Simulation summary

Compound	Symmetry	Case	Theory	Remark	ρ(300 K) [μΩ-cm]
Y₃ScIr₄	P4/mmm	-	r2SCAN	doubtful	3.1
TaMoN₂	P321	-	r2SCAN	-	144.1
Nb₃Ru₄Ag	I4/mmm	on the lattice of Nb3Ru4Cu	r2SCAN	-	38.5
SrZrAu₂Zn₂	P3̄m1	-	PBEsol	-	32.7
Sc₃AlC	Cmmm	on the lattice of Sc3AlO	PBEsol	doubtful	80.3
TiZn2Sb	I-4m2	-	r2SCAN	-	27.7
Mg₄Rh₃Ir	R3̄m	-	r2SCAN	-	5.1
Zr₃CN₂	P6̄2m	-	PBEsol	-	72.1